Calculated properties

Crystal; Symmetry; Method; Specific surface energy [J/m²]
Sr2PtAs2(130) surface; #36; r2SCAN+rVV10; 0.90
AgIr3O8(310) surface; #71; r2SCAN; 1.19